When orthorhombic Bi$_2$ZnTiO$_6$ in Amm2 is calculated with r2SCAN shifted to the HSE06 gap + spin-orbit coupling, the static refractive index n(0) is 2.25, the optical permittivity ε$_{opt}$ is 5.07, the optical constant n at 589 nm is 2.33, the birefringence Δn at long wavelengths is 0.211, the birefringence at 589 nm is 0.238 and the Abbe value is 20.